We ran r2SCAN+rVV10 on a surface Ti atom (bonded to 8 Si, and to I and Ti of the adsorbate; level with the adsorbate-free surface's top heavy atom; one of 2 alike) beside intact adsorbed TiI4 on clean C54-TiSi2(001) (adsorbed at an areal density of 0.64/nm²) (remark: the thin slab distorts; the surface is metastable, as it has a lower form; partly dissociated, with a bond stretched by over 18%) and found that its shortest bond length Ti-Si is 2.56 Å, its longest bond length Ti-Si is 2.89 Å, its bond length Ti-I (to the adsorbate) is 2.80 Å and its bond length Ti-Ti (to the adsorbate) is 3.15 Å.
We ran PBEsol ΔSCF on r2SCAN+rVV10 geometries on a Si atom (in I2Si; bonded to 2 I, and to 2 O of the surface) of the adsorbed product of the step O-H* + O-SiI3* → (O)2SiI2* + HI (earlier: SiI4 binds at O-H and loses I as HI) on amorphous SiO2 surface with OH at an areal density of 4.1 nm⁻² (adsorbed at an areal density of 0.69/nm²) (remark: its lab check passed, but had no case like this; one small patch, and a learned potential made the glass; the surface is metastable, as it has a lower form; the product may have lower forms) and found that its core-level Si 2p3/2 binding energy (from the vacuum level of the adsorbate-free surface, calibrated to one measured line) is 108.68 eV and its core-level Si 2p3/2 binding-energy shift (relative to the substrate's own line) is 0.09 eV.
We ran HSE06 hybrid DFT on Ta replacing Zn in ordered Mg0.5Zn0.5O (Pmc21) (ordered alloy) (remark: spin-orbit coupling matters here, and is left out; less sure for a partly filled d or f shell; a lower state may be missing; the host's gap may be too narrow) and found that its transition level above valence band (+3/+2) is 3.11 eV, its transition level below conduction band (+3/+2) is 0.76 eV, its transition level above valence band (+2/+1) is 3.42 eV and its transition level below conduction band (+2/+1) is 0.45 eV.
When a complex of Sn replacing Ga and a Ga vacancy defect in gallium nitride (charge 0, spin 1, about Cs symmetry, nucleus: Ga with 4 N at 1.92 to 1.95 Å, 1.93 Å from the atom with the most spin, mean of 2 alike) is calculated with r2SCAN on HSE06 geometries, the quadrupole coupling eQVzz/h of ⁶⁹Ga is 9.31 MHz and the net spin on the atom (in its Voronoi cell) is -0.004 electrons.
We ran rev-vdW-DF2 on the band of the bend of OH bonded to two Hf (the highest in wavenumber of 3 such; 3 modes per cell) at the reacting site before the step O-H* + MoO2Cl2 → O-MoO2Cl* + HCl on hydroxylated m-HfO2(001) (7.6 μ-OH per nm²) (1.1 nm² supercell) (remark: such values missed their lab check in r2SCAN+rVV10) and found that its harmonic wavenumber (intensity-weighted mean) is 1105 cm-1.
We ran transition-state theory with Eckart tunneling on ωB97M-V//ωB97X-D3(BJ) on the gas-phase oxidative addition Rh(EtCp)(CO) + CH3OH → RhH(CH3O)(EtCp)(CO) (remark: this method missed its lab check on rates; may be far slower at low pressure) and found that its log10 of the rate constant in cm³ molecule⁻¹ s⁻¹ (100 °C, high-pressure limit) is -16.7, its log10 of the rate constant in cm³ molecule⁻¹ s⁻¹ (200 °C, high-pressure limit) is -16.4, its log10 of the rate constant in cm³ molecule⁻¹ s⁻¹ (300 °C, high-pressure limit) is -16.2 and its log10 of the rate constant in cm³ molecule⁻¹ s⁻¹ (400 °C, high-pressure limit) is -16.0.
When a complex of Ga replacing Ge and N replacing O in tetragonal germanium dioxide (charge +4, C1 symmetry, local vibrational mode: the highest of 2 found about its light atoms, mainly a stretch of O-N) is calculated with r2SCAN meta-GGA, the share of the mode's kinetic energy (on the defect's N) is 0.52, the share of the mode's kinetic energy (on an O 1.26 Å from the defect's N) is 0.37, the share of the mode's kinetic energy (on an O 1.28 Å from the defect's N) is 0.10 and the angle of the motion from the c axis (for the defect's N) is 55 degrees.
When an O atom (in HO4Ru; bonded to Ru) of reacted RuO4 (turned into HO4Ru (with H from the slab, on Ge)) on Ge(100)-(2×1) slab with one OH at the same end of every dimer in a row and one H at the opposite end (adsorbed at an areal density of 0.78/nm²) is calculated with r2SCAN ΔSCF on r2SCAN+rVV10 geometries (remark: its lab check passed, but had no case like this; other products may be lower; less sure, as electrons probably drifted into a level that the hole pulls down), the core-level O 1s binding energy (from the vacuum level of the adsorbate-free surface, calibrated to one measured line) is 535.19 eV.
We ran r2SCAN molecular dynamics on the recoil ejection of F from the surface of H-covered Si(111) (one H on each first-layer Si) after incorporating 5.2 HF units per nm² of surface (single trajectory, topmost F bonded to 1 surface Si atom and given 8.741 eV of kinetic energy along the outward normal, 1.15 nm² supercell, T = 0 K) and found that its kinetic energy of the F along the normal (at 5.89 fs) is 7.22 eV, its kinetic energy of the F along the normal (at 12.63 fs) is 5.05 eV, its kinetic energy of the F along the normal (at 20.68 fs) is 3.30 eV, its kinetic energy of the F along the normal (at 29.68 fs) is 2.17 eV, its kinetic energy of the F along the normal (at 41.68 fs) is 1.44 eV and its kinetic energy of the F along the normal (at 55.18 fs) is 1.04 eV.
We ran r2SCAN ΔSCF on r2SCAN+rVV10 geometries on an N atom (bonded to 2 C and Zr, and to Si of the surface; one of 2 alike) of intact adsorbed ZrCp(NMe2)3 on bare NiSi (010) substrate (Pnma axes, b < a, c) (adsorbed at an areal density of 0.44/nm²) (remark: its lab check passed, but had no case like this; the thin slab distorts; the surface is metastable, as it has a lower form; partly dissociated, with a bond stretched by over 18%) and found that its core-level N 1s binding energy (from the Fermi level, calibrated to one measured line) is 398.94 eV.
We ran optB88-vdW//rev-vdW-DF2 on Mo((CH3)3CN)2(N(CH3)2)2 adsorbed on Mo(321) precovered with 3.0 N(CH3)2 per nm² (1.67 nm² surface supercell) (remark: the same calculation in rev-vdW-DF2 missed its lab check on clean surfaces; the program warned about an electronic state; an adsorbed state may be short-lived; it binds differently on the clean surface) and found that its change in adsorption energy from the clean surface (positive if weaker) is 3.79 eV.
We ran HSE06-D3(BJ)//r2SCAN+rVV10 on the ligand transfer Cl* + Sn(acac)2 → acac* + SnCl(acac), which hands acac to a top La atom (originally bonded to 8 Cl) on LaCl3(10-10) (1.96 nm² cell) (remark: not checked against measurements) and found that its energy of the most strongly bound state found (relative to the separated reactants) is -2.24 eV and its reaction energy (from the most strongly bound state found to the separated products) is 1.47 eV.
When the reaction Si-O + H2S → Si-SH + H-O of one molecule with one Si-O bond in methyl-terminated OSG (SiCOH) with Me/Si ≈ 0.33 (Si30C10O55H30 cell) (at one 1.63 Å bond selected for a low product energy, attacked Si coordinated by 3 O and 1 C, leaving O by 2 Si, Si–O–Si angle 151°) is calculated with r2SCAN on r2SCAN+rVV10 geometries (remark: barely checked against measurements; the glass is a bond-switching model; probably about 0.2 eV too low, to judge by coupled cluster on molecules), the transition-state energy (relative to the free gas and the empty glass) is 1.92 eV and the activation barrier (from the molecule's lowest state beside the bond) is 1.59 eV.
We ran transition-state theory on HSE06-D3(BJ)//r2SCAN+rVV10 with a CCSD(T) cluster correction on the reaction N-H* + BF3 → N-BF2* + HF (first ligand exchange) on β-Si3N4(0001) (NH2: 6.0/nm², NH: 6.0/nm²) (1.50 nm² surface cell) (remark: r2SCAN+rVV10 missed its lab check on barriers; a lower path may exist) and found that its log10 of the rate of crossing the barrier in s⁻¹ (from the gas at 1 Torr, per free site, 300 °C) is -2.7, its log10 of the rate of crossing the barrier in s⁻¹ (from the gas at 1 Torr, per free site, 400 °C) is -2.1, its log10 of the rate constant of crossing the barrier in s⁻¹ (from the adsorbed state, 100 °C) is -10.4, its log10 of the rate constant of crossing the barrier in s⁻¹ (from the adsorbed state, 200 °C) is -5.5, its log10 of the rate constant of crossing the barrier in s⁻¹ (from the adsorbed state, 300 °C) is -2.4 and its log10 of the rate constant of crossing the barrier in s⁻¹ (from the adsorbed state, 400 °C) is -0.1.
We ran r2SCAN with semicore states on an O atom (bonded to 1 In, 1 Ga and 1 Zn at 1.86 to 2.04 Å) in a-InGaZnO (In:Ga:Zn = 3:2:1) (defect-free, melt-quenched sample 5) (remark: such values missed their lab check; a learned potential made the glass) and found that its quadrupole coupling C_Q of ¹⁷O is 3.93 MHz.
We ran DD-PBE0 on HSE06 geometries on Co on Al's site in alpha-Al2O3 (R-3c) (charge -2, spin 1, about C3 symmetry, nucleus: O with 3 Al at 1.77 to 1.87 Å and 1 Co at 2.04 Å, 2.04 Å from the atom with the most spin, mean of 3 alike) and found that its isotropic ¹⁷O hyperfine coupling a is -12.9 MHz, its axial ¹⁷O hyperfine coupling b (A∥ = a + 2b) is -2.44 MHz, its quadrupole coupling eQVzz/h of ¹⁷O is 2.28 MHz and its net spin on the atom (in its Voronoi cell) is 0.013 electrons.
We ran r2SCAN + dilute-defect thermodynamics on tungsten disilicide (I4/mmm) (off-stoichiometric, +0.2 at.% W) (remark: this method missed its lab check on diffusion in compounds; a lower path may exist; may not be converged with the cell's size) and found that its effective activation energy at 300 °C of diffusion by the Si antisite-vacancy pair, formation plus migration (in the basal plane) is 17.25 eV and its effective activation energy at 300 °C of diffusion by the W interstitial, formation plus migration (in the basal plane) is 8.72 eV.
When a near-interface Si vacancy in HfO2/Si(001) (3.0 Å into the Si from interface 2, the lower (001) face of Si against HfO2, at a site bonded to 4 Si) is calculated with HSE06 hybrid DFT (remark: one site in one model; a nearby site is lower; a lower state of another sort isn't counted; not converged with the cell's size; a broken-symmetry spin state; this method missed its lab check), the transition level above valence band of Si (+1/0) is 0.27 eV, the transition level below conduction band of Si (+1/0) is 0.86 eV, the transition level above valence band of amorphous HfO2 (+1/0) is 3.10 eV and the transition level below conduction band of amorphous HfO2 (+1/0) is 2.45 eV.
When Ta(NMe2)5 adsorbed on hydroxylated bixbyite In2O3(111), with 3.4 bridging OH per nm² (associative (non-dissociative) adsorption at 0.56 nm⁻²) is calculated with RPBE-D3//r2SCAN+rVV10 (remark: not checked against measurements; the gap nearly closes, so it's sensitive to the cell and method; a bond of the surface opens), the adsorption energy (negative if bound) is -1.17 eV.
We ran harmonic transition-state theory on rev-vdW-DF2 on Ru(CO)5(a) → Ru(CO)4(a) + CO(a) on hydrogen-precovered ruthenium (0001) at 10.1 H nm⁻² (1.59 nm² surface supercell) (remark: this method missed its lab check on clean surfaces' barriers; a ligand is bound by another atom than usual; an adsorbed state may be short-lived; it may split as it lands; the search may have missed a lower arrangement of the layer; may be too fast, as any rise to the separated fragments isn't counted) and found that its log10 of the forward rate constant in s⁻¹ (200 °C) is 11.2, its log10 of the forward rate constant in s⁻¹ (300 °C) is 11.8 and its log10 of the forward rate constant in s⁻¹ (400 °C) is 12.2.
We ran ωB97M-V//r2SCAN+rVV10 on HNMe2 adsorbed on AlN(10-10), with one F on each top Al and one H on each top N (associative (non-dissociative) adsorption at 1.08 nm⁻²) (remark: not checked against measurements) and found that its adsorption energy (negative if bound) is -0.82 eV.
We ran PBEsol (partly with r2SCAN force constants) + T-matrix on In at a substitutional site in diamond (carbon) (defect charge of -1) (remark: not checked against measurements; from a small supercell, whose images affect the defect strongly) and found that its lowest resonant phonon-scattering frequency (sharp or broad, from the scattering phase shifts) is 6.1 THz.
We ran r2SCAN meta-GGA on a Ga atom (with a share of the trapped electrons; neighbours O at 1.88, 1.90 and 1.90 Å; nearest metal Ga at 2.39 Å; 1.27 Å from the defect) at an O vacancy with one H 3.7 Å away (charge -1; as H on metal; the missing O was bonded to 1 Ga and 3 Zn; the metals nearest to the vacant site are Ga at 1.3 Å, Ga at 1.7 Å, Zn at 2.3 Å, Zn at 3.3 Å and Zn at 3.4 Å) in amorphous In-Ga-Zn oxide (In:Ga:Zn = 1:3:6) (remark: not checked against measurements; a learned potential made the glass; metals trap two of the electrons, and in HSE06 such forms are almost never as stable as charge +1; without the cell's charged background, about 0.2 eV higher per unit of positive charge; with the core hole its sign may differ) and found that its initial-state Ga 1s binding-energy shift (relative to its element's mean in the defect-free film) is -0.10 eV and its initial-state Ga 1s binding-energy shift (relative to the same atom without the defect) is -0.14 eV.
We ran optB88-vdW//rev-vdW-DF2 on the reaction Zr(N(CH3)2)4(g) + 3 Al(C2H5)3(g) → ZrAl3(s) + 4 CH3NCH2(g) + 9 C2H4(g) + 13/2 H2(g) (remark: this method missed its lab check, putting depositions too far uphill) and found that its electronic reaction energy is 12.94 eV, its reaction free energy with each gas at 1 bar (200 °C) is 1.41 eV, its reaction free energy with each gas at 1 bar (300 °C) is -0.60 eV and its reaction free energy with each gas at 1 bar (400 °C) is -2.59 eV.